Rb$_{2}$NaGaAs$_{2}$ (rubidium sodium gallium arsenide) in Ibam; rev-vdW-DF2; E$_{form}$ -0.5 eV atom⁻¹
KTl$_{2}$VO$_{4}$ (potassium thallium vanadium oxide) in P2$_{1}$/m; r2SCAN+rVV10; calculated direct band gap 3.17 eV
MnFeRuSb (manganese iron ruthenium antimonide) in F$\bar{4}$3m; r2SCAN; maximum local magnetic moment 3.59 μ_B; μ_0M_s 0.00 T; magnitude of the spin polarization at the Fermi level 0.0 %; energy by which FM order is favored over the best competing order -67 meV per magnetic atom
Gd$_{3}$FeO$_{6}$ (gadolinium iron oxide) in Cmc2$_{1}$; r2SCAN; theoretical density 7.47 g cm⁻³; energy relative to the most stable decomposition products 0 meV/atom; cohesive energy 6.62 eV atom⁻¹